First-principles data

| Compound | Symmetry | System | Theory | Remark | Result |
|---|---|---|---|---|---|
| TaMoS4 | P-6m2 | +0.5% biaxial strain in the (0001) plane | revPBE+SOC | - | density of states N(E) averaged over approximately EF ± 0.2 eV 0.373 states/eV per atom |
| In2GaP3 | Cm | - | PBE | doubtful | mean clamped-ion dielectric constant 10.97; mean long-wavelength refractive index 3.312 |
| Al3P2As | P3m1 | - | GFN1-xTB (tight binding) | - | G_VRH 34.43 GPa; VRH Young's modulus 88.65 GPa; C11 123.4 GPa; C12 46.51 GPa; C13 38.40 GPa; C33 131.3 GPa |
| AuIn3 | C2/m | -2.25% isotropic strain within the (001) plane | PW91 | - | density of states N(E) averaged over approximately EF ± 0.2 eV 0.417 states/eV per atom; average in-plane stress (σxx + σyy)/2 (tensile > 0) -0.930 GPa |
| Cd2HgS2Se | P3m1 | - | PBE+D3(BJ) | - | C33 82.35 GPa; C44 11.99 GPa; Hill-averaged Poisson ratio 0.377; aggregate compressional wave velocity VP 3.519 km/s; polycrystalline transverse sound velocity 1.565 km/s; Debye temperature from elastic constants 175.5 K |
| ordered Ga0.2Al0.8P | Imm2 | uniaxial strain ∥ [010]: -1% | r2SCAN | - | maximum first-shell Ga–neighbour separation r_max 2.369 Å |
| ordered Ru2Si0.5Ge0.5 | P-6m2 | - | PBEsol | - | atomic volume 13.4 Å³/atom |
| TbIn2Ga | Fm-3m | - | PBEsol | doubtful | ΔEf -0.21 eV/atom |